Computed values

1. ordered CdTe0.5Se0.5 [P-4m2]: SCAN (remark: doubtful: it includes the strain energy of another functional's geometry) ΔE_mix vs. F-43m CdTe and F-43m CdSe 15.00 meV per atom